## rutile GeO2 in P42/mnm, No. 136, V_{Ge}, charge -3, spin 1/2, about C1 symmetry, nucleus: Ge with 6 O at 1.86 to 1.92 Å, 1.92 Å from the atom with the most spin
DD-PBE0 on HSE06 geometries results
nuclear quadrupole coupling constant CQ of ⁷³Ge: 13.9 MHz
spin-up minus spin-down electron count in the atom's Voronoi cell: -0.008 electrons